Computed values

formula, space group, system, theory, elastic Debye temperature [K]
TiMo5, Cmmm, on the lattice of HfMo5, DFT-HSE06, 449.8